{"formula": "TiVMoSnS8", "sg": "P2/m", "xc": "rVV10", "remark": "doubtful: the cell and its end members may not have kept one structure", "energy of mixing from TiV2SnS8 and TiMo2SnS8 in the P2/m structure [meV/atom]": -1.972}